First-principles data

Q: What does HSE06 give for Pd3InSn2 in P63/mmc (remark: doubtful: it includes the strain energy of another functional's geometry)?
A: The E_rel (reference: P6/mmm ordering, 60% unlike pairs) is 65.79 meV/atom.

Task: estimate the LDA result for Ru3GaGe2 in P63/mmc (remark: doubtful: it includes the strain energy of another functional's geometry).
Answer: E_rel (reference: P6/mmm ordering, 60% unlike pairs) 85.88 meV/atom